1. CsTa3Se3 (space group P63/m, No. 176): r²SCAN net spin moment 0.00 μB/atom
2. CsNbHg6P13 (space group P-3, No. 147): r²SCAN+rVV10 net spin moment 0.00 μB/atom
3. LaBiOS2 (space group P21/m, No. 11): r²SCAN+rVV10 net spin moment 0.00 μB/atom
4. Ca2Hf7O16 (space group P-31c, No. 163): r²SCAN net spin moment 0.00 μB/atom
5. Li4CdGe2Te2Se5 (space group P1, No. 1): r²SCAN+rVV10 net spin moment 0.00 μB/atom
6. wollastonite (calcium metasilicate) (space group P-1, No. 2): r²SCAN net spin moment 0.00 μB/atom
7. K3ScTe3 (space group C2/m, No. 12): r²SCAN+rVV10 net spin moment 0.00 μB/atom
8. β-NiGa: r²SCAN net spin moment 0.00 μB/atom